{"compound": "CCHCHCCCHCHC adsorbed on Pt(111)", "method": "rev-vdW-DF2", "adsorbate net charge from Bader charge analysis [e]": -0.29, "adsorption-induced work function change at a coverage of one adsorbate per 1.29 nm² [eV]": -1.11, "maximum harmonic vibrational wavenumber of the adsorbate [cm-1]": 3100}
{"compound": "CH3CH(CH3)NCH adsorbate on NiAl(100), Al-terminated", "method": "rev-vdW-DF2", "adsorbate net charge from Bader charge analysis [e]": -2.20, "adsorption-induced work function change at a coverage of one adsorbate per 1.0 nm² [eV]": -0.45, "maximum harmonic vibrational wavenumber of the adsorbate [cm-1]": 3017}
{"compound": "adsorbed I atom on the Si-terminated TaSi2(10-12) surface precovered with 7.9 CH3/nm²", "system": "in-plane cell area 1.53 nm²", "method": "rev-vdW-DF2", "remark": "the surface itself rearranges; an adsorbed state may be short-lived; the layer has a lower arrangement that the search missed", "adsorbate net charge from Bader charge analysis [e]": -0.46, "adsorption-induced work function change [eV]": 0.16, "maximum harmonic vibrational wavenumber of the adsorbate [cm-1]": 99}
{"compound": "MoHCp2 adsorbed on Si-terminated Mo5Si3(110)", "method": "rev-vdW-DF2", "adsorbate net charge from Bader charge analysis [e]": -0.08, "adsorption-induced work function change at a coverage of one adsorbate per 1.68 nm² [eV]": -1.37, "maximum harmonic vibrational wavenumber of the adsorbate [cm-1]": 3150}
{"compound": "TaCl5 adsorbate on a hydroxylated In2O3(111) surface (bixbyite structure) with a bridging OH coverage of 3.4 per nm²", "system": "adsorbed as the whole molecule, 0.56 per square nanometre", "method": "r2SCAN+rVV10", "remark": "a bond of the surface opens", "Q_Bader(adsorbate), net [e]": -0.40, "adsorbate-induced shift of the vacuum level [eV]": 1.25}
{"compound": "RuCl2 adsorbed on RuAl(110) exposing both Al and Ru atoms", "method": "rev-vdW-DF2", "adsorbate net charge from Bader charge analysis [e]": -1.04, "adsorption-induced work function change at a coverage of one adsorbate per 1.01 nm² [eV]": 0.05, "maximum harmonic vibrational wavenumber of the adsorbate [cm-1]": 317}
{"compound": "Ir(CH2CH)(C2H4) on the (100) surface of iridium", "method": "rev-vdW-DF2", "adsorbate net charge from Bader charge analysis [e]": -0.05, "adsorption-induced work function change at a coverage of one adsorbate per 1.19 nm² [eV]": -0.84, "maximum harmonic vibrational wavenumber of the adsorbate [cm-1]": 3103}
{"compound": "SiMe3(NHSiMe3) adsorbed on Si(111), with one Cl on each top Si atom", "system": "adsorbed as the whole molecule, 0.87 per square nanometre", "method": "r2SCAN+rVV10", "Q_Bader(adsorbate), net [e]": 0.01, "adsorbate-induced shift of the vacuum level [eV]": 0.10}
{"compound": "adsorbed HF on tetragonal WSi2(112) (Si termination, 12.1 F/nm² preadsorbed)", "system": "in-plane cell area 1.24 nm²", "method": "rev-vdW-DF2", "remark": "the surface itself rearranges; an adsorbed state may be short-lived; the layer has a lower arrangement that the search missed; the search may have missed a lower arrangement of the layer; may include a further rebuilding of the surface", "adsorbate net charge from Bader charge analysis [e]": -0.01, "adsorption-induced work function change [eV]": -0.05, "maximum harmonic vibrational wavenumber of the adsorbate [cm-1]": 3688}
{"compound": "BF3 adsorbed at aminated monoclinic HfO2(001) (bridging NH2: 3.8 nm⁻², bridging OH: 3.8 nm⁻²)", "system": "adsorbed as the whole molecule, 0.95 per square nanometre", "method": "r2SCAN+rVV10", "remark": "the surface is metastable, as it has a lower form", "Q_Bader(adsorbate), net [e]": -0.06, "adsorbate-induced shift of the vacuum level [eV]": 0.85}
{"compound": "enol tautomer of hexafluoroacetylacetone adsorbed on the bare GaN(10-10) surface", "system": "adsorbed as the whole molecule, 1.01 per square nanometre", "method": "r2SCAN+rVV10", "remark": "at best metastable, as a reacted form is lower in r2SCAN+rVV10", "Q_Bader(adsorbate), net [e]": -0.42, "adsorbate-induced shift of the vacuum level [eV]": 0.54}
{"compound": "Co(Me-amd)2 adsorbed on Co/Si-terminated CoSi(100) precovered with 3.8 I per nm²", "system": "1.56 nm² cell, Me-amd: N,N'-dimethylacetamidinate", "method": "rev-vdW-DF2", "remark": "the search may have missed a lower arrangement of the layer", "adsorbate net charge from Bader charge analysis [e]": -0.76, "adsorption-induced work function change [eV]": -0.73, "maximum harmonic vibrational wavenumber of the adsorbate [cm-1]": 3098}
{"compound": "W(CO)6 on the (101) surface of α-cristobalite SiO2 carrying 4.9 Si–CH3 groups per nm²", "system": "adsorbed as the whole molecule, 0.61 per square nanometre", "method": "r2SCAN+rVV10", "Q_Bader(adsorbate), net [e]": -0.02, "adsorbate-induced shift of the vacuum level [eV]": 0.09}
{"compound": "Ru(EtCp)2 adsorbed on fluorinated rutile TiO2(110), with 5.2 terminal F and 5.2 bridging F per nm²", "system": "adsorbed as the whole molecule, 0.87 per square nanometre", "method": "r2SCAN+rVV10", "remark": "the gap nearly closes, so it's sensitive to the cell and method; the surface is metastable, as it has a lower form", "Q_Bader(adsorbate), net [e]": 0.72, "adsorbate-induced shift of the vacuum level [eV]": -2.47, "modulus of the adsorbate's Hirshfeld-projected spin magnetic moment [Bohr magnetons]": 0.71}
{"compound": "Ru(dmpd)2 adsorbed on Ru(0001) precovered with 7.5 CO per nm²", "system": "1.59 nm² cell, dmpd: 2,4-dimethylpentadienyl", "method": "rev-vdW-DF2", "adsorbate net charge from Bader charge analysis [e]": 0.61, "adsorption-induced work function change [eV]": -1.42, "maximum harmonic vibrational wavenumber of the adsorbate [cm-1]": 3130}
{"compound": "Ti(CH3NCH2)(N(CH3)2)/Ti5Si3(0001) (Si/Ti termination)", "method": "rev-vdW-DF2", "remark": "the program warned about an electronic state", "adsorbate net charge from Bader charge analysis [e]": -0.39, "adsorption-induced work function change at a coverage of one adsorbate per 1.44 nm² [eV]": -0.81, "maximum harmonic vibrational wavenumber of the adsorbate [cm-1]": 3006}